Task: estimate the r2SCAN molecular dynamics result for one impact of a neutral 25 eV Ar atom on hydroxylated m-HfO2(-111) (terminal OH 2.3 nm⁻², bridging OH 2.3 nm⁻²) with 3.1 nm⁻² of OH then replaced by Cl (incident along the normal, aimed at a point 0.1 Å from the highest Hf atom, on a line that passes 1.87 Å from O at the top and 0.10 Å from Hf 1.0 Å below the top, slab at 0 K, depths below the host's highest atom, negative above it) (remark: the total energy wasn't well conserved; one trajectory, not a mean).
Answer: kinetic energy of the projectile at t = 1.2 fs 25.02 eV, kinetic energy of the projectile at t = 7.1 fs 24.99 eV, kinetic energy of the projectile at t = 13 fs 24.73 eV, kinetic energy of the projectile at t = 18.9 fs 23.87 eV, kinetic energy of the projectile at t = 25 fs 20.33 eV and kinetic energy of the projectile at t = 32.8 fs 1.29 eV

Q: What does LAK on r2SCAN geometries give for an O atom (bonded to 4 In; 3.20 Å from the defect) at an O vacancy (charge +2; the missing O was bonded to 3 In and 1 Zn; nearest metals Zn at 2.1 Å, In at 2.2 Å, In at 2.4 Å, In at 2.6 Å and In at 3.5 Å) in amorphous indium gallium zinc oxide with an atomic ratio of In:Ga:Zn = 2:1:3 (remark: such values missed their lab check; a learned potential made the glass; includes a lasting rearrangement of the glass)?
A: The ¹⁷O QCC (C_Q) is -2.31 MHz.

Q: What does B2GP-PLYP-D3(BJ)//ωB97X-D3(BJ) give for the gas-phase dissociative ionization e⁻ + PtF(acac) → Pt(acac)⁺ + F + 2 e⁻ (acac: acetylacetonato) (remark: not checked against measurements)?
A: The thermodynamic threshold (T = 0 K) is 11.39 eV.

Task: estimate the r2SCAN + Landauer transport result for substitutional Mo on the Al site at the Σ5(210)[001] symmetric tilt grain boundary of CsCl-type RuAl (0.84 solute atoms per nm²) (remark: this method missed its lab check on pure metals' clean boundaries; the solute hardly binds there; the solute's site lies off the boundary plane; may not be converged).
Answer: change in specific resistance relative to the clean grain boundary 0.13 fΩ m², ASR (area-specific resistance) 1.94 fΩ m², average reflection probability R 72.2 % and Landauer conductance per unit cross-sectional area 0.3720 ×10¹⁵ S/m²

Task: estimate the DD-PBE0 on HSE06 geometries result for a calcium–fluorine defect pair (Ca(Al)–F(O)) in α-aluminum(III) oxide (charge +2, spin 1, about C1 symmetry, nucleus: Ca with 1 F at 2.10 Å and 5 O at 2.14 to 2.28 Å, part of the defect, 4.06 Å from the atom with the most spin) (remark: the isotropic part lacks core polarization).
Answer: isotropic hyperfine coupling constant a_iso of ⁴³Ca -12.9 MHz and anisotropic ⁴³Ca hyperfine constant b (A∥ = a + 2b) 1.60 MHz

Task: estimate the DFT (LDA) result for Ca/Zr co-substituted wurtzite AlN with cation-site fractions of 8.33% Ca and 8.33% Zr ((0001) film at -2% biaxial strain, one quasi-random Al40Ca4Zr4N48 cell, uniform polarization reversal through the layered hexagonal structure) (remark: not checked against measurements).
Answer: ferroelectric switching barrier 474.8 meV per formula unit, energy offset of the reversed-polarization state from the starting state, without dopant migration 17.4 meV per formula unit and P_s along c (ΔP/2) 134.2 μC/cm2

Task: estimate the r2SCAN with HSE06 band edges result for Rh on Hf's site in HfZrO4 (P-1) (an ordered alloy).
Answer: zero-phonon transition energy for electron capture by the q = 0 defect 3.41 eV, Franck–Condon relaxation energy on electron trapping by the 0 charge state 0.75 eV, average phonon energy for electron capture in charge state 0 67 meV, Huang–Rhys factor (lower bound) for electron capture in the 0 charge state 11.3, classical energy barrier to non-radiative electron capture by the defect in charge state 0 2.34 eV and emission bandwidth at 300 K for electron capture by a center of charge 0 0.57 eV

Q: What does r2SCAN on r2SCAN+rVV10 geometries give for a freestanding (101)-oriented tetragonal ZrO2 (P42/nmc) thin film with a thickness of 6 cation layers (indexed on a 3.6 × 3.6 × 5.2 Å cell, with 2 H2O taken up on each face, doped with 1 Ti for Zr per 45 Å² cell, dopants in the second cation layer) (remark: the same calculation in r2SCAN+rVV10 missed its lab check)?
A: The Ti segregation energy relative to the film centre (negative if favourable) is -0.076 eV per Ti.

Q: What does DFT (r2SCAN) give for Ni on Mg's site in MgZnO2 (Pmc21) (an ordered alloy)?
A: The closest nickel–oxygen distance, charge state +1 is 1.87 angstrom, the displacement of Ni from the lattice site in charge state +1 is 0.02 angstrom, the closest nickel–oxygen distance, charge state 0 is 1.97 angstrom and the displacement of Ni from the lattice site in charge state 0 is 0.08 angstrom.

Task: estimate the DD-PBE0 on r2SCAN geometries result for an extra Co in BPSG doped at 3 B and 2 P per 14 Si (mean over cells' lowest sites) (remark: not checked against measurements; the glass is a bond-switching model).
Answer: transition level ε(+/2+) measured from the VBM 5.20 eV, transition level ε(0/+) measured from the VBM 5.70 eV and transition level ε(-/0) measured from the VBM 7.15 eV

Task: estimate the LAK on r2SCAN geometries result for a Ga atom (bonded to 4 O; to 5 O without the defect; 3.03 Å from the defect) at an O vacancy holding one H (charge +1; as H on metal; the missing O was bonded to 1 In and 3 Ga; nearest metals Ga at 1.9 Å, Ga at 1.9 Å, Ga at 2.4 Å, In at 2.7 Å and Ga at 3.2 Å) in amorphous In-Ga mixed oxide with a molar In-to-Ga ratio of 1:2 (remark: such values missed their lab check; a learned potential made the glass).
Answer: quadrupole interaction constant C_Q of the ⁷¹Ga nucleus -17.5 MHz

Q: What does optB86b-vdW on r2SCAN geometries give for vacancy-mediated niobium diffusion in molybdenum mononitride (MoN) (Pnma, no. 62) (on Mo's site, paired with a vacancy of Mo, axes b < c < a) (remark: the same calculation in r2SCAN missed its lab check; the perfect host can distort, which makes this less sure)?
A: The diffusion activation energy at constant vacancy concentration is 2.95 eV.

Task: estimate the PBEsol on rescaled r2SCAN geometries result for the argon interstitial in platinum (Pt) (Fm-3m, no. 225) (Ar takes a site of Pt and pushes that atom out, under 1 bar of Ar, if no compound forms) (remark: not checked against measurements; run without spin, though r2SCAN would give the crystal moments; the small cell strains the interstitial, raising its energy).
Answer: log₁₀ solubility of Ar (Ar/host atomic ratio) at 100 °C -156.9, log₁₀ solubility of Ar (Ar/host atomic ratio) at 400 °C -89.6 and log₁₀ solubility of Ar (Ar/host atomic ratio) at 800 °C -58.4

Task: estimate the rev-vdW-DF2 result for SiH3N(C(CH3)(NCH(CH3)2))(CH(CH3)2) adsorbed on Cu(111) (remark: this method missed its lab check on binding energies; a lower, chelated state may have been missed).
Answer: harmonic ΔG_ads at 200 °C, 10 Pa 0.57 eV, harmonic ΔG_ads at 300 °C, 10 Pa 0.88 eV and harmonic ΔG_ads at 400 °C, 10 Pa 1.19 eV

Task: estimate the HSE06 on r2SCAN+rVV10 geometries result for tetragonal (P42/nmc) HfO2 with Y on 6.25% of the cation sites and compensating vacancies on 1.56% of the O sites (clamped to the polar phase's (111) plane at +2% biaxial strain, in its own lowest orientation, one quasi-random Hf30Y2O63 cell) (remark: the same calculation in r2SCAN+rVV10 missed its lab check; the tetragonal cell is distorted, and is tetragonal only on average).
Answer: total energy difference with respect to the Pca2_1 ferroelectric film 14.8 meV per formula unit

Q: What does DFT (PBEsol) give for the band of the symmetric Ga-C stretch of CH3 bonded to Ga (mixed with the Ga-O stretch of O bonded to Ga and Si; motion of the slab's own bonds; 2 modes per cell) at the reacting site after the step O-SiMe3* + GaMe3 → O-GaMe2* + SiMe4 (earlier: SiMe3(NMe2) binds at O-H and loses NMe2 as HNMe2) on (101)-oriented alpha-cristobalite SiO2 with 4.9 Q3 Si-OH surface sites per nm² (1.6 nm² cell) (remark: the product may have lower forms)?
A: The average bond length for the stretching mode is 1.941 angstrom.

Q: What does DFT (PBEsol) give for interfacial diffusion of Ag at the Rh(111)/α-Al2O3(0001) coincidence interface with Al termination (matched at 3:1 surface cells, rotated by 30°, Al2O3 strained by -2.2% and -2.2%) (remark: the same calculation in r2SCAN missed its lab check; an idealized interface; the cell's two interfaces act on each other across the thin layer)?
A: The energy of the segregated solute minus that at its most stable site in bulk Rh is -0.37 eV.

Task: estimate the DFT (PBEsol) result for the open step along [11-2] on the (111) surface of Co (Fm-3m) (unreconstructed, one layer high, from the vicinal (132) surface with terraces 4.9 Å wide, for the Co atom with 9 neighbours within 2.94 Å).
Answer: displacement Δz from the ideal bulk site along the outward normal of the vicinal surface -0.05 angstrom, average bond length change relative to bulk -1.2 %, occupied d-band center relative to the Fermi level -2.13 eV and atomic magnetic moment 1.72 μB

Q: What does r2SCAN+rVV10//rev-vdW-DF2 give for the reaction Co(iPr-dad)2* → Co(iPr-dad)* + iPr-dad* on Si-terminated CoSi2(111) precovered with 6.1 H per nm² (1.49 nm² cell, iPr-dad: 1,4-diisopropyl-1,4-diazabutadiene) (remark: the same calculation in rev-vdW-DF2 missed its lab check on clean surfaces' barriers; a structure isn't fully relaxed; any barrier to entering the layer is left out)?
A: The E_TS − E(gas-phase reactant) is -0.10 eV.

Q: What does r2SCAN on r2SCAN+rVV10 geometries give for one N2 molecule in WO3 (amorphous) (remark: not checked against measurements; a learned potential made the glass; its cells are open ones, with large voids; in some cells the gas only turns or shifts at the saddle, or a lower path may be missing, or the top is approximate, as no saddle converged, or what the saddle joins is unconfirmed, or the barrier is only a lower bound for its path)?
A: The median permeation barrier over 3 cells (highest point on the lowest-barrier path through the glass, relative to the free gas) is -0.03 eV.

Task: estimate the HSE06 on r2SCAN geometries result for vacancy-mediated nickel diffusion in vanadium(III) nitride (VN) (P-6m2, no. 187) (on V's site, paired with a vacancy of V) (remark: not checked against measurements; a hybrid on so coarse a k-mesh is unreliable in a metal; activation energies built on it missed their lab check).
Answer: migration barrier within the (001) plane 1.75 eV

Task: estimate the r2SCAN+rVV10 result for the reaction Sc-O + HF → Sc-F + H-O of one molecule with one Sc-O bond in Sc2O3 (amorphous) (at one 2.04 Å bond picked as typical, with the attacked Sc bonded to 5 O, and the leaving O to 4 Sc at angles of 88°, 89° and 134° to the bond) (remark: a learned potential made the glass; other bonds change too; the molecule falls apart with no barrier; the attacked bond doesn't fully break).
Answer: ΔE_ZPE for the reaction (starting from the free gas and the empty glass) 0.12 eV

Task: estimate the DFT (PBEsol) result for the band of the antisymmetric C-H stretch of CH3 bonded to O (2 modes per cell) at the reacting site after the step MeOH → OMe* + H* (MeOH dissociates at a bond to H) on Ru(0001)-(2×2)-O (hcp hollow, 1/4 ML) (1.0 nm² cell) (remark: the product may have lower forms).
Answer: average bond length for the stretching mode 1.103 angstrom

Q: What does DFT (PBEsol) give for a single P adatom on Au(111) (remark: not checked against measurements)?
A: The E_b of the adatom relative to the free atom (negative = bound) is -4.152 eV.